Calculated properties

a collision-limit estimate on PBE0-D3(BJ) gives the gas-phase reaction ZnMe(CH2Ph) → ZnMe + CH2Ph (remark: not checked against measurements) a log10 of an upper bound on the high-pressure rate constant in s⁻¹ (200 °C) of -8.7, a log10 of an upper bound on the high-pressure rate constant in s⁻¹ (300 °C) of -4.0 and a log10 of an upper bound on the high-pressure rate constant in s⁻¹ (400 °C) of -0.7.

harmonic transition-state theory on RPBE//rev-vdW-DF2 predicts that the dissociation of adsorbed SiBrCl into adsorbed SiCl and Br on Si/Ti-terminated C54 TiSi₂(131) (a < b < c setting) (remark: further bonds break past the saddle) has a log10 of the forward rate constant in s⁻¹ (200 °C) of 12.2, a log10 of the forward rate constant in s⁻¹ (300 °C) of 12.2, a log10 of the forward rate constant in s⁻¹ (400 °C) of 12.2 and a log10 of the backward rate constant in s⁻¹ (300 °C, per site at unit coverages) of 8.7.

r²SCAN+rVV10 gives an unsupported (110) nanosheet comprising 8 cationic layers of orthorhombic Pca21-Hf₀.₅Zr₀.₅O₂ (polar axis c, Hf and Zr in alternate planes, with 1 NH3 taken up on each face per 37 Å² cell) (remark: not checked against measurements; sensitive to the arrangement of H; the k-mesh can miss a band edge) an ionisation energy (mean of both faces) of 5.99 eV, an electron affinity (mean of both faces) of 1.61 eV and a theoretical band gap (counting any surface states) of 4.38 eV.

ωB97M-V//ωB97X-D3(BJ) predicts that the reaction GaH₂(NH₂)(g) + e⁻ → GaH₂(g) + NH₂⁻(g) (remark: not checked against measurements) has a thermochemical threshold energy at 0 K of 3.29 eV.

r²SCAN predicts that the As_Al defect in alpha-Al₂O₃ (in its lowest form at each charge) (remark: not checked against measurements) has a relaxation volume (charge 0) of 9.4 Å³, a slope of the formation energy with tensile biaxial strain in the (001) plane (charge 0) of -278 meV/% and a slope of the formation energy with tensile strain under uniaxial stress along [100] (charge 0) of -98 meV/%.

HSE06 (relaxed in HSE06) predicts that amorphous gallium zinc oxide (Ga:Zn = 1:5 in atomic ratio) with interstitial hydrogen (150-atom sample no. 6, Fermi level at the conduction band minimum, against ½H2) (remark: a learned potential made the glass; the activation energy is too high, to judge by measurements) has a lowest formation energy plus long-range migration barrier (charge +1) of 0.47 eV.

GGA-PBEsol predicts that substitutional S (Mo site) at the 1/2⟨111⟩ dislocation of edge character in Mo in Im3̄m, cubic (Burgers vector 1/2⟨111⟩, line along ⟨112⟩, glide plane (110), one defect per 7.7 Å of line) (remark: the same calculation in r2SCAN missed its lab check in other metals) has a binding energy to the dislocation (positive if they attract) of 1.83 eV.

GGA-PBEsol gives wurtzite GaN with Lu on 16.7% of the cation sites ((0001) film at -3% biaxial strain, one quasi-random Ga40Lu8N48 cell, single domain) (remark: the same calculation in r2SCAN+rVV10 missed its lab check) a piezoelectric constant d33,f of a clamped film (along its normal) of 1.58 pm/V.

HSE06-D3(BJ)//r²SCAN+rVV10 with a ωB97M-V cluster correction gives the etch step (*Si)2(*SiH)SiF + HF(g) → (*Si)(*SiH)SiF2 + *SiH (HF breaking the Si-Si back bond; biaxially strained by +2%) on H-terminated Si(100)-(2×1) (one H per dimer atom) (1.23 nm² cell) (remark: r2SCAN+rVV10 missed its lab check on barriers) an activation barrier (from the adsorbed state) of 1.71 eV, a transition-state energy (relative to the separated reactants) of 1.36 eV and a reverse barrier of 2.32 eV.

PBE0-D3(BJ)//ωB97X-D3(BJ) gives TeO(OH)⁻ formation through loss of neutral OH in DEA to gaseous TeO(OH)₂ (remark: not checked against measurements) a thermochemical threshold energy at 0 K of 1.47 eV.

LAK on r²SCAN geometries predicts that a Ga atom (bonded to 4 O; to 5 O without the defect; 2.52 Å from the defect) at an O vacancy (charge +2; the missing O was bonded to 2 In, 1 Ga and 1 Zn; nearest metals Zn at 1.9 Å, In at 2.3 Å, In at 2.5 Å, Ga at 2.5 Å and Ga at 3.6 Å) in amorphous In-Ga-Zn-O (In:Ga:Zn = 10:1:1) (remark: such values missed their lab check; a learned potential made the glass) has a quadrupole coupling C_Q of ⁷¹Ga of 21.8 MHz.

RPBE//rev-vdW-DF2 predicts that Ni(111) slab with a NH adsorbate layer (0.85 nm² cell) (remark: not checked against measurements; the surface itself rearranges) has a mean formation energy per adsorbate (11.8 per nm², against NH3(g) and H2(g)) of 0.91 eV, a mean formation energy per adsorbate (13.0 per nm², against NH3(g) and H2(g)) of 1.11 eV and a mean formation energy per adsorbate (14.2 per nm², against NH3(g) and H2(g)) of 1.28 eV.

HSE predicts that the N_O–Mg_Hf center in monoclinic HfO₂ (charge +2, spin 1/2, on the O site with 3 Hf at a mean 2.08 Å, about C1 symmetry, nucleus: Hf with 7 O at 2.07 to 2.26 Å, 3.31 Å from the atom with the most spin) (remark: the isotropic part lacks core polarization) has an isotropic ¹⁷⁷Hf hyperfine coupling a of 21.4 MHz and an axial ¹⁷⁷Hf hyperfine coupling b (A∥ = a + 2b) of 2.45 MHz.

a mean-field microkinetic model on RPBE//rev-vdW-DF2 (worse than guessing on published processes) gives thermal ALD of RuAl on Al-terminated RuAl(100) from Ru3(CO)12, then AlCl3, then H2 (doses: 10 Pa for 2 s then 100 Pa for 10 s then 100 Pa for 10 s, with 5 s purges) (remark: this model missed its lab check; growth from the precursor alone may be false; the model has no sink for the precursor's carbon, so any that stays limits growth; no growth of RuAl, with solid C favoured; that may be false, as this functional puts deposition too far uphill; not yet steady) a net Al growth per cycle (400 °C) of -0.044 atoms/nm² and a net Ru growth per cycle (400 °C) of 0.00 atoms/nm².

B3LYP-D4/C-PCM predicts that the second transition state in the aqueous cleavage of the Si-C bond of Si(OH)3-CH=CH2 (a cluster model of a low-k film, as made or after a plasma) by OH⁻ (3 further explicit waters, etchant at 1 mol/L, associative path; at this point: Si-C breaks and H transfer) has a Si-C distance (bond to the leaving group) of 2.739 Å and a magnitude of the imaginary frequency of 277 cm-1.

HSE06 on r²SCAN geometries predicts that an O atom (neighbours Zn at 1.90 Å (which has 4 O), In at 2.08 Å (4 O), In at 2.15 Å (5 O); 3.02 Å from the defect) at an O vacancy (charge +1; the missing O was bonded to 1 In and 2 Zn; nearest metals In at 1.9 Å, Zn at 2.4 Å, Zn at 2.7 Å, Ga at 3.2 Å and Ga at 3.4 Å) in amorphous InGaZnO4 of low density (4.75 g/cm³) (remark: not checked against measurements; a learned potential made the glass; this form is never the stable one in HSE06) has an isotropic ¹⁷O hyperfine coupling of -90.0 MHz, a principal ¹⁷O hyperfine value (smallest in size) of -76.0 MHz, a principal ¹⁷O hyperfine value (middle in size) of -76.0 MHz and a principal ¹⁷O hyperfine value (largest in size) of -119 MHz.

RPBE//rev-vdW-DF2 predicts that the reaction Al(N(CH3)2)2(Me-amd)* → Al(N(CH3)2)(Me-amd)* + N(CH3)2* on Al-terminated θ-CuAl2(001) (Me-amd: N,N'-dimethylacetamidinate) (remark: this method puts whole depositions too far uphill) has a reaction energy (each species adsorbed separately) of -0.06 eV.

r²SCAN-D4//PBE0-D3(BJ) gives the gas-phase reaction [Sr(NH2)2]2 → 2 Sr(NH2)2 (remark: not checked against measurements) a dissociation enthalpy at 298 K of 277.1 kJ/mol.

PBE0-D3(BJ)//ωB97X-D3(BJ) gives the gas-phase dissociative ionization e⁻ + OsCp → Os + Cp⁺ + 2 e⁻ (remark: not checked against measurements; a structure keeps a stray imaginary mode) a thermochemical threshold energy at 0 K of 11.72 eV.

PBE0-D3(BJ)/SMD//B3LYP-D4 with no outer waters and a literature proton hydration energy predicts that [ZrF₃(OH)(H₂O)₄](aq) ⇌ [ZrF₃(OH)₂(H₂O)]⁻(aq) + 2 H₂O + H⁺(aq) (remark: the same calculation in ωB97M-V/SMD missed its lab check; the method's mean absolute error on like measurements is 4.1 log units) has a pKa at 25 °C of 0.2.

ωB97M-V without VV10//ωB97X-D3(BJ) predicts that gaseous MoEtCl (name: chloro(ethyl)molybdenum) has a dipole moment of 4.73 D.

RPBE//rev-vdW-DF2 predicts that Ni–CH₃NC(CH₃)NCH₂ bond cleavage, Ni(CH₃NC(CH₃)NCH₂)* → Ni* + CH₃NC(CH₃)NCH₂*, on Ni/Si-terminated NiSi (111) (remark: this method puts whole depositions too far uphill) has a reaction energy (each species adsorbed separately) of 0.39 eV.

r²SCAN+rVV10 gives an unsupported 4-cation-layer ZrO₂ (110) slab cleaved from the tetragonal P42/nmc phase (indexed on a 3.6 × 3.6 × 5.2 Å cell, with 2 × (O replaced by 2 F) on each face per 26 Å² cell) (remark: not checked against measurements; the film left that phase as it relaxed, and what it became depends on the search) an effective coordination number in cation layer 1 (counted from the surface, mean of both faces) of 6.9 and an effective coordination number in cation layer 2 (counted from the surface, mean of both faces) of 6.8.

r²SCAN+rVV10//rev-vdW-DF2 gives the reaction SiHCl2* → SiHCl* + Cl* on Si-terminated HfSi(210) (axes b < c < a) (remark: not checked against measurements) a reaction energy (each species adsorbed separately) of -0.34 eV.

ωB97M(2)//PBE0-D3(BJ) gives the gas-phase reaction AsH2(OiPr) → AsH3 + Me2CO (remark: not checked against measurements) a reaction enthalpy at 298 K of 25.5 kJ/mol.

r²SCAN with half a core hole gives an O atom (neighbours In at 2.06 Å (which has 5 O), In at 2.14 Å (5 O), In at 2.19 Å (6 O); 3.16 Å from the defect) at an O vacancy (charge 0; the missing O was bonded to 3 In and 1 Zn; nearest metals In at 2.0 Å, In at 2.4 Å, Zn at 2.6 Å, In at 2.8 Å and Zn at 3.4 Å) in amorphous In-Zn oxide (In:Zn = 1:1) (1 eV broadening, energy scale calibrated to ZnO's measured peak) (remark: not checked against measurements; a learned potential made the glass) a peak cross-section of the O K-edge absorption (1st of 2 peaks) of 1.00 Mb and a peak cross-section of the O K-edge absorption (2nd of 2 peaks) of 0.94 Mb.

HISS gives interstitial H near the interface of SiO2 on Si(111) (5.3 Å into the amorphous SiO2 from interface 2, bonded to 1 O at charge +1, bonded to 1 Si at charge -1) (remark: one site in one model; the same calculation in HSE06 missed its lab check) a transition level above valence band of Si (+1/-1) of 1.40 eV.

r²SCAN+rVV10 gives vanadium on S's site in free-standing monolayer 2H-MoS₂ a most stable charge with Fermi level in mid gap of 0.00 e.

optB88-vdW//r²SCAN+rVV10 gives the reaction MoO2Br2 → MoO2Br* + Br* at a full inhibitor layer of acetylacetone (enol) (bound by Hacac → C5H7O2* + ½ H2; 3.4 per nm²) on bare TiN(100) (1.78 nm² cell) (remark: not checked against measurements; from a constrained structure, not a true saddle; its electronic state is in doubt; the adsorbed precursor is ionized, so this holds only at about one per cell) an activation barrier (from the adsorbed state) of 1.10 eV.

HSE06 on r²SCAN geometries predicts that a Ga atom (bonded to 5 O; 3.96 Å from the defect) at an O vacancy (charge 0; the missing O was bonded to 1 In and 3 Ga; nearest metals In at 1.8 Å, Ga at 1.9 Å, Ga at 2.3 Å, Ga at 2.3 Å and Ga at 3.2 Å) in amorphous indium-gallium oxide (1:2 In:Ga) (remark: such values missed their lab check; a learned potential made the glass) has a quadrupole coupling C_Q of ⁷¹Ga of -17.9 MHz.

rev-vdW-DF2 gives solid Ru(C6H4N)(C5H5) (C6H4N has SMILES [N-]=C=C1C=CC=C1) (molecular crystal, space group P212121, 4 formula units per primitive cell, hypothetical packing copied from the Fe analogue) (remark: this method missed its lab check on differences between like compounds) a change in zero-point energy on sublimation of -3.7 kJ/mol.

B3LYP-D4/C-PCM predicts that the intermediate in the aqueous cleavage of the Ge-Ge bond of GeH2(GeH3)-GeH3 (a cluster model of germanium) by water (helped by NH3) (3 further explicit waters, etchant at 1 mol/L, direct path with no adduct; at this point: with the bond broken and a new group on the center) has a Ge-Ge distance (bond to the leaving group) of 4.431 Å, a Ge-O distance (new bond) of 1.843 Å and an angle between the new bond and the bond to the leaving group of 43 degrees.